Relaxed structures from a DFT study of Zn on Ga's site at the threading screw (c-type) dislocation in GaN (P63mc)

They can include metastable forms and reference structures, such as a clean host or a free molecule. Learned potentials proposed many of the starting structures, and made any amorphous part.

The defect in the dipole's cell (Ga335N336Zn, net moment 1 μB), relaxed in r2SCAN:
672
Lattice="17.5781 -19.2567 2.5678 20.6375 19.2567 -2.5087 0 0 10.3674" pbc="T T T"
N 15.381 13.295 -1.384
N 16.968 10.532 -1.336
N 23.313 10.563 -1.304
N 24.893 13.33 -1.292
N 20.139 10.552 -1.242
N 18.544 13.314 -1.183
N 21.719 13.325 -1.158
N 23.287 16.094 -0.988
Ga 13.752 8.695 -0.916
Ga 26.523 8.73 -0.892
N 20.11 16.085 -0.94
Ga 15.347 11.448 -0.795
Ga 15.347 5.947 -0.659
Ga 24.928 5.985 -0.683
Ga 16.944 8.7 -0.682
Ga 23.331 8.727 -0.67
Ga 24.925 11.478 -0.733
Ga 20.137 8.717 -0.598
Ga 18.536 11.46 -0.615
Ga 21.73 11.471 -0.596
Ga 16.932 14.209 -0.565
Ga 18.546 5.961 -0.511
Ga 21.738 5.976 -0.516
Ga 20.124 14.214 -0.455
Ga 23.318 14.223 -0.508
Ga 23.336 3.24 -0.352
Ga 16.958 3.211 -0.329
Ga 20.152 3.222 -0.282
N 4.245 3.239 -0.249
Ga 18.51 16.957 -0.23
Ga 21.698 16.965 -0.22
Ga 12.199 0.461 0.019
Ga 15.389 0.466 -0.01
Ga 18.578 0.469 0.001
Ga 21.758 0.481 0.006
N 32.814 3.226 0.01
N 7.493 3.228 0.059
N 9.262 0.387 0.234
Ga 2.629 2.288 0.235
Ga 23.394 -2.265 0.378
Ga 5.825 2.286 0.354
Ga 34.454 2.265 0.394
N 28.261 -3.179 0.495
Ga 13.827 -2.282 0.479
N 9.052 5.948 0.503
N 31.231 5.971 0.473
Ga 26.586 -2.243 0.617
N 29.588 3.222 0.636
Ga 31.26 2.251 0.656
N 10.621 8.701 0.697
N 29.656 8.734 0.732
Ga 24.986 -5.016 0.783
N 8.947 -3.144 0.775
N 10.739 3.212 0.807
N 7.429 -5.923 0.917
Ga 12.244 -5.021 0.906
Ga 10.634 -2.242 0.936
Ga 9.05 2.384 0.872
Ga 7.393 5.03 0.873
Ga 32.872 5.023 0.851
N 28.067 5.969 0.924
N 12.223 5.942 0.972
N 13.794 8.694 1.04
Ga 10.65 -7.768 1.139
Ga 26.569 -7.786 1.082
N 26.486 8.733 1.064
Ga 28.154 -5.007 1.193
N 31.385 -3.178 1.156
Ga 8.986 7.777 1.15
N 15.392 11.439 1.158
N 24.899 11.498 1.222
N 5.81 -3.162 1.315
N 26.508 3.17 1.327
Ga 29.715 5.026 1.309
N 15.375 5.918 1.298
N 24.909 5.954 1.272
N 16.966 8.686 1.272
N 23.316 8.721 1.284
N 18.553 11.466 1.338
Ga 29.74 -7.794 1.449
Ga 9.062 -4.982 1.361
N 13.803 3.135 1.436
Ga 10.583 5.022 1.39
N 18.556 5.931 1.444
N 21.735 5.947 1.439
N 20.14 8.707 1.355
N 21.725 11.481 1.357
N 16.973 14.228 1.39
N 23.306 14.254 1.447
Ga 7.477 -7.768 1.495
N 34.514 -3.17 1.53
Ga 29.749 -2.215 1.548
Ga 12.164 7.784 1.537
Ga 28.116 7.806 1.54
N 20.135 14.238 1.499
N 16.977 3.164 1.628
N 23.342 3.181 1.605
Ga 13.757 10.533 1.65
Ga 31.328 -5.043 1.692
N 7.161 -0.37 1.664
N 28.292 0.355 1.681
N 20.16 3.177 1.674
Ga 26.522 10.568 1.713
N 18.54 16.995 1.724
N 21.707 17.003 1.735
Ga 5.874 -5.029 1.783
N 4.16 -0.39 1.808
Ga 28.146 2.299 1.832
Ga 26.536 5.055 1.807
Ga 15.349 7.78 1.84
Ga 24.933 7.81 1.843
Ga 15.369 13.254 1.847
Ga 7.394 -2.251 1.888
N 1.016 -0.408 1.859
N 32.874 -0.38 1.894
N 36.059 -0.41 1.933
N 15.418 0.394 1.946
N 24.994 0.408 1.934
Ga 13.754 5.026 1.867
Ga 16.951 10.525 1.895
Ga 23.333 10.56 1.925
Ga 24.926 13.32 1.936
N 12.253 0.289 1.974
N 18.596 0.417 1.957
N 21.785 0.423 1.963
Ga 18.547 7.789 1.996
Ga 21.74 7.804 1.998
Ga 20.139 10.547 1.989
Ga 18.539 13.289 2.046
N 29.56 -0.291 2.061
Ga 12.231 2.219 2.053
Ga 16.953 5.04 2.095
Ga 23.343 5.058 2.077
Ga 21.73 13.303 2.071
Ga 4.244 -2.279 2.189
Ga 32.899 -2.298 2.169
N 2.616 2.351 2.191
Ga 20.15 5.05 2.158
Ga 23.317 16.059 2.239
N 15.393 -16.029 2.312
N 18.606 -16.024 2.254
N 17.02 -2.337 2.275
N 20.214 -2.327 2.257
N 23.419 -2.325 2.337
Ga 8.804 0.344 2.309
Ga 15.384 2.287 2.315
Ga 24.95 2.31 2.268
N 5.803 2.38 2.304
Ga 20.121 16.043 2.288
N 13.839 -2.361 2.431
Ga 18.569 2.299 2.392
Ga 21.759 2.307 2.388
N 34.439 2.339 2.355
N 17 -13.289 2.504
N 20.21 -13.285 2.512
N 18.616 -5.071 2.482
N 21.815 -5.063 2.531
N 18.608 -10.549 2.606
N 17.012 -7.812 2.628
N 20.214 -7.807 2.615
N 15.42 -5.079 2.582
N 26.654 -2.342 2.594
Ga 2.595 0.462 2.593
Ga 5.714 0.474 2.585
N 31.228 2.422 2.646
N 13.791 -13.287 2.655
N 23.424 -13.291 2.692
N 15.403 -10.551 2.683
N 21.815 -10.547 2.684
N 25.014 -5.051 2.738
Ga 17.01 -0.453 2.696
Ga 20.19 -0.446 2.696
Ga 23.382 -0.434 2.719
Ga 26.586 -0.432 2.741
Ga 34.474 0.438 2.707
Ga 31.362 0.541 2.699
Ga 37.648 0.452 2.674
Ga 17.01 -16.974 2.808
N 13.813 -7.814 2.793
N 23.415 -7.801 2.755
Ga 13.848 -0.459 2.75
N 8.964 2.27 2.828
N 7.422 5.059 2.827
N 32.847 5.079 2.808
N 25.017 -10.553 2.917
N 12.2 -10.535 2.908
N 12.232 -5.089 2.858
N 10.679 -2.421 2.896
N 26.603 -7.801 3.038
Ga 18.619 -3.201 2.974
Ga 21.807 -3.19 3.01
Ga 4.199 3.212 2.978
Ga 15.415 -14.227 3.128
Ga 18.605 -14.222 3.062
Ga 21.792 -14.221 3.148
N 10.609 -7.769 3.096
Ga 15.446 -3.209 3.064
Ga 10.717 -0.534 3.105
N 9.032 7.765 3.108
Ga 17.015 -11.472 3.237
Ga 20.201 -11.466 3.24
Ga 17.029 -5.961 3.201
Ga 20.211 -5.952 3.18
N 28.204 -5.068 3.151
Ga 25.007 -3.168 3.185
Ga 32.871 3.199 3.232
Ga 15.431 -8.719 3.34
Ga 18.614 -8.713 3.255
Ga 21.798 -8.708 3.322
Ga 23.394 -5.943 3.309
N 9.009 -4.99 3.322
Ga 7.376 3.179 3.272
N 29.635 5.034 3.27
Ga 13.828 -11.469 3.387
Ga 23.384 -11.469 3.403
N 29.787 -7.803 3.406
Ga 13.854 -5.973 3.381
Ga 12.303 -3.239 3.362
N 10.628 4.97 3.352
Ga 24.976 -8.714 3.538
N 7.432 -7.752 3.453
N 29.934 -2.486 3.49
N 12.206 7.751 3.495
N 28.069 7.797 3.497
Ga 12.239 -8.702 3.568
Ga 26.559 -5.955 3.608
N 31.416 -5.09 3.642
N 13.792 10.527 3.605
Ga 10.651 -11.463 3.678
Ga 10.655 -5.932 3.724
N 5.842 -4.979 3.742
Ga 28.199 -3.241 3.716
Ga 8.979 5.924 3.727
Ga 31.291 5.947 3.698
N 26.487 10.566 3.669
N 7.426 -2.171 3.847
N 27.963 2.248 3.781
N 13.798 4.985 3.825
N 26.465 5.041 3.761
N 15.379 7.762 3.795
N 24.897 7.803 3.797
N 16.966 10.535 3.848
N 15.377 13.302 3.799
Ga 9.063 -8.692 3.898
Ga 28.151 -8.717 3.871
Ga 29.641 3.208 3.874
N 18.555 7.779 3.949
Ga 10.573 8.697 3.924
N 20.138 10.554 3.942
N 23.312 10.564 3.879
N 24.893 13.331 3.892
Ga 29.75 -5.973 4.041
Ga 9.078 -3.164 3.979
N 12.243 2.177 3.997
Ga 10.566 3.137 3.999
N 16.97 5.011 4.049
N 23.309 5.039 4.03
N 21.727 7.795 3.951
Ga 29.703 8.722 3.959
N 18.54 13.317 4.001
N 21.717 13.326 4.026
Ga 7.476 -5.928 4.144
N 32.979 -2.265 4.118
N 4.25 -2.232 4.145
Ga 29.727 -0.71 4.143
N 20.143 5.027 4.111
N 24.877 2.28 4.22
Ga 12.155 5.93 4.199
Ga 28.109 5.973 4.152
N 20.105 16.088 4.244
N 23.286 16.095 4.196
N 15.386 2.246 4.269
N 18.562 2.264 4.347
N 21.731 2.274 4.342
Ga 13.751 8.697 4.268
Ga 26.522 8.73 4.292
Ga 31.388 -3.309 4.414
Ga 15.346 11.453 4.388
Ga 5.892 -3.174 4.54
N 2.637 0.501 4.546
N 5.844 0.535 4.518
Ga 15.346 5.948 4.524
Ga 24.925 5.987 4.5
Ga 16.943 8.702 4.501
Ga 23.33 8.728 4.514
Ga 24.924 11.478 4.45
N 37.662 0.49 4.629
Ga 26.509 3.252 4.553
Ga 20.136 8.718 4.585
Ga 18.534 11.462 4.568
Ga 21.729 11.472 4.588
Ga 16.926 14.214 4.62
N 13.778 -0.508 4.707
N 16.98 -0.49 4.651
N 20.161 -0.483 4.651
N 23.316 -0.48 4.672
N 26.395 -0.483 4.698
N 31.297 0.414 4.658
N 34.48 0.479 4.662
Ga 13.745 3.198 4.659
Ga 18.544 5.963 4.673
Ga 21.735 5.978 4.668
Ga 20.121 14.215 4.729
Ga 23.317 14.223 4.676
N 17.001 -16.918 4.765
Ga 34.515 -3.227 4.759
Ga 23.328 3.243 4.831
N 18.602 -3.227 4.93
Ga 7.503 -0.403 4.902
Ga 28 0.508 4.911
N 4.245 3.239 4.935
Ga 16.956 3.212 4.854
Ga 20.147 3.224 4.901
N 18.602 -14.175 5.016
N 15.395 -3.231 5.021
N 21.807 -3.223 4.967
Ga 4.252 -0.449 5.041
Ga 18.504 16.96 4.955
Ga 21.695 16.966 4.964
N 15.402 -14.182 5.083
N 21.8 -14.167 5.102
N 20.214 -5.964 5.134
N 25.016 -3.221 5.144
Ga 1.048 -0.461 5.088
Ga 32.876 -0.502 5.109
N 10.464 -0.405 5.087
N 17.005 -11.443 5.191
N 20.208 -11.439 5.193
N 18.611 -8.704 5.209
N 17.007 -5.967 5.156
Ga 36.075 -0.475 5.161
Ga 12.198 0.462 5.202
Ga 15.387 0.467 5.173
Ga 18.571 0.47 5.184
Ga 21.741 0.482 5.19
Ga 24.878 0.514 5.165
N 7.493 3.228 5.243
N 32.805 3.209 5.194
N 13.804 -11.442 5.342
N 15.405 -8.705 5.294
N 21.816 -8.705 5.276
N 13.797 -5.962 5.338
N 23.421 -5.965 5.266
N 12.168 -3.204 5.326
N 23.411 -11.45 5.357
N 9.262 0.387 5.418
Ga 2.628 2.288 5.418
Ga 15.412 -16.061 5.537
Ga 18.598 -16.051 5.482
N 12.199 -8.7 5.525
N 25.017 -8.72 5.495
Ga 17.01 -2.284 5.504
Ga 20.197 -2.279 5.485
Ga 5.825 2.286 5.538
N 10.608 -11.461 5.635
N 26.62 -5.961 5.567
Ga 23.384 -2.265 5.56
Ga 34.454 2.26 5.578
Ga 17.01 -13.303 5.733
Ga 20.193 -13.296 5.74
N 10.59 -5.933 5.684
Ga 18.613 -5.035 5.712
N 28.245 -3.176 5.672
Ga 13.826 -2.283 5.663
N 9.052 5.947 5.686
N 31.23 5.967 5.656
Ga 18.607 -10.545 5.836
N 28.199 -8.73 5.829
Ga 20.205 -7.788 5.845
Ga 15.427 -5.037 5.812
Ga 21.8 -5.03 5.76
Ga 26.561 -2.248 5.795
Ga 31.256 2.225 5.84
N 29.585 3.206 5.822
Ga 13.831 -13.301 5.882
Ga 23.376 -13.303 5.918
Ga 15.423 -10.547 5.913
Ga 21.793 -10.544 5.913
N 9.02 -8.697 5.855
Ga 17.019 -7.791 5.859
N 10.62 8.7 5.88
N 29.657 8.732 5.916
Ga 13.833 -7.79 6.023
Ga 23.391 -7.787 5.984
N 29.791 -5.956 5.997
Ga 24.98 -5.02 5.967
N 8.946 -3.144 5.958
N 10.739 3.212 5.991
Ga 32.869 5.014 6.035
Ga 24.979 -10.556 6.144
Ga 12.239 -10.543 6.135
N 7.428 -5.923 6.101
Ga 12.243 -5.021 6.09
Ga 10.633 -2.243 6.12
Ga 9.05 2.384 6.056
Ga 7.393 5.03 6.057
N 28.067 5.965 6.106
N 12.223 5.942 6.155
N 13.794 8.694 6.224
N 26.487 8.733 6.248
Ga 10.65 -7.768 6.322
Ga 26.568 -7.786 6.265
N 31.368 -3.162 6.344
Ga 8.986 7.776 6.334
N 15.393 11.436 6.341
Ga 28.149 -5.003 6.376
N 24.899 11.498 6.406
Ga 9.062 -4.983 6.545
N 5.81 -3.162 6.499
N 26.497 3.178 6.512
Ga 29.716 5.021 6.488
N 15.374 5.918 6.481
N 24.906 5.957 6.456
N 16.967 8.685 6.455
N 20.14 8.708 6.539
N 23.315 8.722 6.468
N 18.552 11.467 6.522
N 21.725 11.482 6.541
Ga 29.739 -7.792 6.633
N 13.802 3.135 6.62
Ga 10.583 5.022 6.574
N 18.555 5.932 6.628
N 21.733 5.948 6.622
N 16.971 14.232 6.574
N 23.306 14.254 6.631
Ga 7.477 -7.769 6.679
N 34.503 -3.161 6.717
Ga 29.717 -2.195 6.747
Ga 12.164 7.784 6.721
Ga 28.116 7.804 6.723
N 20.134 14.239 6.682
N 7.16 -0.37 6.848
N 16.976 3.164 6.812
N 23.337 3.184 6.789
Ga 13.757 10.533 6.833
Ga 31.323 -5.032 6.876
N 28.216 0.37 6.89
N 20.158 3.178 6.858
Ga 26.523 10.567 6.896
N 18.537 16.997 6.908
N 21.706 17.003 6.919
Ga 5.873 -5.029 6.967
N 1.012 -0.408 7.043
N 4.158 -0.389 6.992
Ga 28.135 2.305 6.999
Ga 26.533 5.058 6.989
Ga 15.348 7.78 7.023
Ga 24.932 7.812 7.027
Ga 15.37 13.25 7.031
Ga 7.393 -2.252 7.072
N 32.826 -0.357 7.088
N 36.045 -0.407 7.119
N 15.416 0.394 7.13
N 18.592 0.417 7.141
N 21.778 0.424 7.149
N 24.973 0.415 7.128
Ga 13.753 5.026 7.051
Ga 16.952 10.524 7.078
Ga 23.333 10.561 7.109
Ga 24.926 13.32 7.12
N 12.252 0.289 7.158
Ga 12.231 2.218 7.236
Ga 18.547 7.789 7.18
Ga 21.74 7.805 7.182
Ga 20.139 10.548 7.172
Ga 18.538 13.291 7.229
N 29.478 -0.279 7.256
Ga 16.953 5.04 7.279
Ga 20.149 5.05 7.342
Ga 23.341 5.06 7.26
Ga 21.73 13.304 7.254
N 18.605 -16.024 7.438
Ga 4.243 -2.279 7.373
N 20.21 -2.326 7.441
Ga 32.882 -2.281 7.353
N 2.615 2.351 7.375
Ga 23.316 16.059 7.423
N 15.391 -16.031 7.495
N 17.019 -2.337 7.459
N 23.412 -2.323 7.52
Ga 8.803 0.343 7.493
Ga 15.384 2.287 7.499
Ga 24.945 2.315 7.453
N 34.437 2.344 7.537
N 5.802 2.38 7.488
Ga 20.118 16.044 7.471
N 13.838 -2.361 7.615
Ga 18.568 2.299 7.576
Ga 21.757 2.308 7.572
N 16.998 -13.291 7.688
N 20.21 -13.286 7.695
N 18.614 -5.071 7.666
N 21.813 -5.064 7.715
N 13.787 -13.293 7.839
N 18.607 -10.549 7.79
N 17.011 -7.813 7.812
N 20.213 -7.808 7.799
N 15.42 -5.08 7.766
N 26.638 -2.339 7.772
Ga 2.593 0.462 7.776
Ga 5.713 0.474 7.769
N 31.222 2.422 7.831
N 23.424 -13.291 7.876
N 15.402 -10.553 7.867
N 21.815 -10.547 7.868
N 23.414 -7.802 7.939
N 25.009 -5.052 7.923
Ga 13.847 -0.459 7.934
Ga 17.009 -0.453 7.88
Ga 20.187 -0.446 7.881
Ga 23.375 -0.433 7.904
Ga 26.581 -0.427 7.906
Ga 34.449 0.443 7.887
Ga 31.271 0.536 7.926
Ga 37.64 0.453 7.858
Ga 17.01 -16.975 7.991
N 13.812 -7.815 7.977
N 12.232 -5.09 8.042
N 8.963 2.27 8.012
N 7.422 5.059 8.01
N 32.846 5.077 7.99
N 25.016 -10.554 8.1
N 12.2 -10.537 8.091
N 10.679 -2.421 8.08
Ga 18.604 -14.222 8.245
N 26.6 -7.805 8.221
Ga 15.445 -3.21 8.248
Ga 18.618 -3.201 8.158
Ga 21.804 -3.19 8.193
Ga 4.199 3.212 8.161
Ga 15.414 -14.229 8.312
Ga 21.791 -14.221 8.332
N 10.609 -7.77 8.28
N 28.193 -5.074 8.333
Ga 10.717 -0.534 8.289
N 9.032 7.765 8.292
Ga 17.015 -11.473 8.421
Ga 20.201 -11.467 8.424
Ga 18.614 -8.713 8.439
Ga 17.028 -5.961 8.385
Ga 20.209 -5.952 8.364
Ga 25.001 -3.168 8.367
Ga 32.869 3.196 8.416
N 29.637 5.043 8.449
Ga 15.43 -8.721 8.524
Ga 21.797 -8.708 8.506
Ga 23.391 -5.944 8.493
N 9.009 -4.99 8.506
Ga 12.302 -3.24 8.546
Ga 7.376 3.178 8.455
N 10.628 4.97 8.536
Ga 13.826 -11.472 8.571
Ga 23.383 -11.47 8.586
N 7.433 -7.753 8.637
N 29.785 -7.803 8.59
Ga 13.854 -5.973 8.565
Ga 24.974 -8.716 8.722
N 29.913 -2.531 8.66
N 12.206 7.75 8.679
N 28.07 7.799 8.68
Ga 12.239 -8.704 8.751
Ga 26.554 -5.959 8.792
N 31.42 -5.101 8.823
N 13.793 10.525 8.789
Ga 10.651 -11.466 8.862
Ga 10.655 -5.932 8.908
N 5.842 -4.979 8.926
Ga 28.187 -3.243 8.896
N 26.471 5.04 8.945
Ga 8.979 5.923 8.91
Ga 31.293 5.952 8.882
N 26.488 10.566 8.852
N 7.426 -2.171 9.031
N 27.989 2.26 8.96
N 13.799 4.984 9.008
N 15.38 7.761 8.979
N 24.899 7.801 8.981
Ga 9.063 -8.693 9.082
Ga 28.15 -8.717 9.055
Ga 29.66 3.223 9.052
N 18.556 7.777 9.133
N 21.728 7.793 9.135
Ga 10.573 8.696 9.108
Ga 29.704 8.723 9.143
Ga 29.747 -5.972 9.22
Ga 9.078 -3.164 9.163
N 12.244 2.176 9.181
Ga 10.567 3.136 9.183
N 16.971 5.01 9.233
N 23.313 5.036 9.214
Ga 7.476 -5.928 9.328
N 32.967 -2.251 9.303
N 4.25 -2.232 9.329
N 20.146 5.025 9.296
Ga 28.113 5.976 9.336
Zn 29.83 -0.787 9.417
N 24.891 2.281 9.405
Ga 12.156 5.929 9.382
N 15.388 2.246 9.452
N 18.566 2.264 9.531
N 21.739 2.273 9.526
Ga 31.38 -3.318 9.586
Ga 5.892 -3.174 9.724
N 2.637 0.501 9.729
N 5.844 0.535 9.702
Ga 26.519 3.256 9.739
N 16.985 -0.49 9.835
N 20.173 -0.482 9.836
N 34.477 0.487 9.841
N 37.661 0.491 9.812
Ga 13.746 3.198 9.842
N 17 -16.917 9.948
Ga 34.507 -3.221 9.939
N 13.78 -0.508 9.891
N 23.346 -0.477 9.858
N 26.483 -0.463 9.873
N 31.29 0.487 9.907
N 18.606 -3.226 10.114
Ga 7.504 -0.403 10.086
Ga 28.064 0.57 10.063
N 18.602 -14.175 10.2
N 15.397 -3.231 10.204
N 21.815 -3.22 10.151
Ga 4.252 -0.449 10.225
N 15.402 -14.181 10.267
N 21.8 -14.167 10.285
N 17.008 -5.966 10.339
N 20.217 -5.963 10.318
N 25.034 -3.21 10.33
Ga 1.048 -0.46 10.271
Ga 32.869 -0.485 10.294
Ga 36.071 -0.472 10.341
N 10.465 -0.405 10.27
Ga 24.921 0.511 10.337
N 17.006 -11.443 10.375
N 20.209 -11.438 10.377
N 18.611 -8.703 10.392
N 13.804 -11.443 10.525
N 23.411 -11.45 10.541
N 15.406 -8.704 10.478
N 21.817 -8.704 10.46
N 13.798 -5.961 10.522
N 23.425 -5.961 10.45
N 12.168 -3.204 10.51
Ga 15.41 -16.061 10.722
Ga 18.597 -16.051 10.666
N 12.2 -8.699 10.708
N 25.017 -8.719 10.679
Ga 17.012 -2.284 10.688
Ga 20.202 -2.279 10.669
N 10.609 -11.458 10.818
N 26.623 -5.961 10.752
Ga 17.01 -13.303 10.917
Ga 20.193 -13.296 10.924
N 10.591 -5.932 10.867
Ga 18.614 -5.034 10.896
Ga 21.802 -5.028 10.944
Ga 18.607 -10.544 11.02
N 9.02 -8.696 11.038
N 28.199 -8.731 11.012
Ga 17.02 -7.791 11.042
Ga 20.206 -7.787 11.029
Ga 15.428 -5.037 10.996
Ga 13.83 -13.302 11.065
Ga 23.376 -13.303 11.102
Ga 15.424 -10.547 11.097
Ga 21.794 -10.543 11.097
Ga 13.834 -7.789 11.207
Ga 23.393 -7.785 11.167
N 29.794 -5.96 11.179
Ga 24.979 -10.555 11.328
Ga 12.24 -10.542 11.319
